Computed values

Compound  Space group  Functional  Bulk modulus [GPa]  observed
BiTiHf2  Cmcm  PET-MAD-S 1.6 (machine-learned potential)  83  -
MoTiZr2N4  P2/m  PET-MAD-S 1.6 (machine-learned potential)  248  -
CdSe (cadmium selenide)  Fm-3m  LDA  80  bulk modulus 74 GPa (6-coordinate, high-pressure phase)
AgAu8  I4/mmm  PET-OMAD-S (machine-learned potential)  153  -
Ir2RuZr  P4/mmm  r²SCAN  274  -
ZnSc2  I4/mmm  PBEsol  70  -
SnW3  Pm-3n  HSE06  269  -
Ti3B2O  C2/c  PBEsol  209  -